Calculated properties

| Compound | Symmetry | Method | Remark | Formation energy per atom [eV per atom] |
|---|---|---|---|---|
| gallium iron nitride GaFe₃N₄ | P-43m | rSCAN | doubtful: it includes the strain energy of another functional's geometry | 0.1 |
| scandium indium selenide Sc₂InSe | P6₃/mmc | BEEF-vdW | doubtful: it includes the strain energy of another functional's geometry | -0.9 |
| Ti₄MoIr₅ intermetallic | P4/mmm | MS0 | doubtful: it includes the strain energy of another functional's geometry | -0.8 |
| titanium vanadium telluride Ti₃VTe₈ | R-3m | r2SCAN | doubtful: it includes the strain energy of another functional's geometry | -0.7 |